Mo₂ReS₄Se₂ (Cm, no. 8) (at 4 GPa) was studied in M11-L, where its average DOS within approximately ±0.2 eV of the Fermi level equals 0.521 states/eV per atom. Within hybrid DFT (HSE06), Mg₂HgZnSe₃S (Cm, no. 8) (at 1.5 GPa) is found to have a volume of 25 A^3/atom. Within DFT (PBEsol), Fe2Pd5Ni2Si (P4/mmm) is found to have a volume of 13 A^3/atom. Within DFT (r2SCAN), Sc₂S₂Te (Immm, no. 71) (under biaxial strain of +1.5% in the (001) plane) is found to have an electron effective mass m* of 0.72 m₀. Within DFT (PBEsol), Sc₂Al₃BN₆ (R3, no. 146) (+3% (0001) biaxial strain, out-of-plane dimension fixed) (remark: doubtful) is found to have a hole effective mass (harmonic mean over directions) of 1.907 m₀. Within BEEF-vdW, Co₃Sn₂AgIn₂ (R3m, no. 160) (in the Co₃Ni₂AgIn₂ lattice) is found to have an average DOS within approximately ±0.2 eV of the Fermi level of 0.524 states/eV per atom, a spin polarization around the Fermi energy of -1.15 % and a largest atomic spin magnetic moment of 0.535 Bohr magnetons. Within hybrid DFT (HSE06), CoNi (C2/m, no. 12) is found to have a total magnetic moment per atom of 1.4 Bohr magnetons per atom. Experiment gives Co0.5Ni0.5 (alloy, Fm-3m) a saturation moment per atom of 1.14 μB. LuHBrI (P-3m1) was studied in MS-B86bl, where its calculated direct gap E_g,dir equals 3.712 eV. Mn₂PtPdNi₂ (P4/mmm, no. 123) (at 2 GPa) was studied in vdW-DF-cx, where its total magnetic moment per atom equals 1.5 Bohr magnetons per atom. Cd₃Be₅S₄Se₄ (P3m1, no. 156) was studied in r²SCAN+D4, where its hole effective mass (harmonic mean over directions) equals 0.444 m₀. elpasolite Cs₂NaYbCl₆ (under biaxial strain of -2.4% in the (001) plane) was studied in rSCAN, where its electron effective mass m* equals 1.19 m₀. HfTiAg10 (I4/mmm) was studied in hybrid DFT (HSE06), where its calculated band gap equals 0.0 eV. InCo5S8 (C2/m) was studied in MACE-MPA-0 (machine-learned potential) (remark: without LO-TO splitting), where its top zone-centre optical mode equals 329 cm-1. Ce2GeBr2 (P-3m1) was studied in rev-vdW-DF2, where its average DOS within approximately ±0.2 eV of the Fermi level equals 2.708 states/eV per atom, its spin polarization around the Fermi energy equals 89.22 % and its largest atomic spin magnetic moment equals 0.831 Bohr magnetons. VRe (P21/m) was studied in SOGGA, where its volume equals 14 A^3/atom. Sc₃Y₂Ga₂N₇ (R3m, no. 160) (under biaxial strain of +1.2% in the (0001) plane) was studied in hybrid DFT (HSE06), where its calculated band gap equals 1.4 eV. Within EAM (force field), TiCoCu (I4mm, no. 107) (remark: doubtful: it relaxed to a cell whose proportions differ from the given one's by over 8%; without LO-TO splitting) is found to have a top zone-centre optical mode of 277 cm-1. Within DFT (PBEsol), pyrochlore Lu₂Pt₂O₇ (under biaxial strain of -3.6% in the (111) plane) is found to have an electron effective mass m* of 1.15 m₀. Within v2-sregTM, CoNiW2P4 (P-3m1) (at 3 GPa) is found to have an average DOS within approximately ±0.2 eV of the Fermi level of 0.315 states/eV per atom. MoRu (Pm-3m) was studied in AM05+SOC, where its calculated band gap equals 0.0 eV. As measured, Mo0.5Ru0.5 (alloy) has a band gap of 0 eV (a metal, no gap). SiCl4 (I-43m) (at 1 GPa) was studied in r²SCAN+D3(BJ), where its volume equals 29 A^3/atom. Within hybrid DFT (HSE06), C14 Laves phase TiCr₂ (-2.25% (101̄0) biaxial strain, out-of-plane dimension fixed) is found to have an average DOS within approximately ±0.4 eV of the Fermi level of 0.421 states/eV per atom, a strain energy E_s of 22.42 meV/atom and an average in-plane stress (σ_xx + σ_yy)/2 (tensile > 0) of -12.92 GPa. Y₄SnSbS₂ (P2/m, no. 10) was studied in LDA (VWN), where its average DOS within approximately ±0.2 eV of the Fermi level equals 0.352 states/eV per atom. TiCo₄Ir (F4̄3m, no. 216) was studied in MACE-MPA-0 (machine-learned potential), where its lowest q = 0 optical phonon frequency ν_opt (minus sign if imaginary) equals 81.62 cm-1. NaLi₂AgI₄ (I4̄, no. 82) was studied in DFT (r2SCAN), where its energy per atom referenced to the I4̄2m atomic arrangement equals -1.136 meV/atom. Sr₃NiN₃ (Cmcm, no. 63) was studied in N12, where its volume equals 17 A^3/atom. Sr₃V₂O₈ (R3̄m, no. 166) (under biaxial strain of +3% in the (0001) plane) was studied in r²SCAN-L (remark: doubtful), where its hole effective mass (harmonic mean over directions) equals 2.479 m₀. LTO La₂CuO₄ (under biaxial strain of +1.5% in the (001) plane) was studied in DFT (PBEsol), where its average DOS within approximately ±0.4 eV of the Fermi level equals 0.151 states/eV per atom, its strain energy E_s equals 3.658 meV/atom and its average in-plane stress (σ_xx + σ_yy)/2 (tensile > 0) equals 3.038 GPa. VCo (Pm3̄m, no. 221) was studied in HSE03, where its calculated band gap equals 0.0 eV. Li₂CdSn (Fm3̄m, no. 225) (in the Li₂CdGe lattice) was studied in DFT (PBEsol), where its compression modulus equals 70 GPa. Mg₄ZnCdO₆ (C2, no. 5) (+1% [010] uniaxial strain) was studied in hybrid DFT (HSE06), where its distance from cadmium to the furthest atom in its first coordination sphere equals 2.290 Å and its average lateral strain equals -0.243 %. Within DFT (r2SCAN), AlLiF₆ (R3̄, no. 148) (in the AlAgF₆ lattice) (remark: doubtful: a missing or small moment may come from starting with too little spin, or none) is found to have an average DOS within approximately ±0.2 eV of the Fermi level of 1.159 states/eV per atom.